Calculated properties

formula, space group, case, method, remark, A_iso(²⁹Si) [MHz], A_dip(²⁹Si) (A∥ = A_iso + 2A_dip) [MHz]
4H-carborundum, -, "complex of a C-site vacancy and a substitutional Ga impurity at the Si site, 4H polytype, charge 0, spin 1/2, on the hexagonal site of Si and the quasi-cubic site of C, about Cs symmetry, nucleus: Si with 4 C at 1.88 to 1.91 Å, 3.05 Å from the atom with the most spin", r2SCAN on HSE06 geometries, the isotropic part lacks core polarization, -22.1, -2.52
theta-Al2O3, C2/m, "Mg on Al's site next to Si on Al's site, charge +1, spin 1/2, on the Al site with 4 O at a mean 1.77 Å and the Al site with 6 O at a mean 1.93 Å, about C1 symmetry, nucleus: Si with 4 O at 1.62 to 1.67 Å, part of the defect, 4.38 Å from the atom with the most spin", r2SCAN on HSE06 geometries, "HSE06, which gave the structure, may spread the hole too far; the isotropic part lacks core polarization", 0.32, -0.17